According to DFT-PBEsol, ZnCdTe2 (Pmn21) has a volume of 30.7 Å³/atom. At the r2SCANh level, CaCdZn2S4 (Amm2) (uniaxial strain ∥ [100]: -0.75%) shows a calculated bandgap energy of 2.78 eV.